{"formula": "Ta3Mo4Cr", "sg": "P4/mmm, #123", "xc": "r2SCAN", "product of resistivity and electron mean free path along the least favourable axis [×10⁻¹⁶ Ω m²]": 11.7}
{"formula": "C10H12N2O3S", "sg": "P-1, #2", "xc": "r²SCAN+rVV10", "nearest-neighbour bond length d(H–N) [angstrom]": 1.02, "nearest-neighbour bond length d(C–H) [angstrom]": 1.08, "nearest-neighbour bond length d(O–N) [angstrom]": 1.23, "nearest-neighbour bond length d(C–O) [angstrom]": 1.31, "nearest-neighbour bond length d(C–N) [angstrom]": 1.35, "nearest-neighbour bond length d(C–S) [angstrom]": 1.67}
{"formula": "Cs2NbSBr5", "sg": "I4mm, #107", "xc": "r²SCAN+rVV10", "electron effective mass for density of states calculations [mₑ]": 2.4, "effective density of states in the conduction band at 300 K [cm⁻³]": 9.2e+19, "energy separation between the two lowest conduction bands [eV]": 0.70, "hole eff. mass [mₑ]": 1.9, "m*_DOS,h [mₑ]": 4.0, "NV (300 K) [cm⁻³]": 2e+20}
{"formula": "Ca3Au4In7", "sg": "C2/m, #12", "xc": "r2SCAN", "elastic constant C44 [GPa]": 34.3, "elastic constant C55 [GPa]": 20.0, "elastic constant C66 [GPa]": 22.8, "elastic constant C15 [GPa]": 4.3, "elastic constant C25 [GPa]": -7.5, "elastic constant C35 [GPa]": -1.3}
{"formula": "TlMn3(BO3)4", "sg": "C2", "xc": "r²SCAN+U", "effective mass mn* for electrons 9° away from the c axis [mₑ]": 0.75, "electron effective mass along the b axis [mₑ]": 0.80, "CB effective mass me* at 9° from the a* direction [mₑ]": 1.2}
{"formula": "GePTe", "sg": "Pnna", "xc": "r²SCAN+rVV10", "Bader partial charge averaged over Ge sites [e]": 0.54, "Bader partial charge averaged over P sites [e]": -0.31, "Bader partial charge averaged over Te sites [e]": -0.23}
{"formula": "Ba3Sr3As4P2", "sg": "P-62m, #189", "xc": "r²SCAN+rVV10", "average electron effective mass [mₑ]": 0.22}
{"formula": "CaPbSe2", "sg": "P4/mmm, #123", "xc": "r²SCAN+rVV10 shifted to the HSE06 gap", "refractive index in the long-wavelength limit": 3.27, "optical permittivity ε_opt": 10.7, "n at 589 nm": 4.13, "long-wavelength birefringence": 0.088, "Δn at 589 nm": 0.188, "direct-transition absorption onset at α = 1 × 10⁴ cm⁻¹ [eV]": 1.27}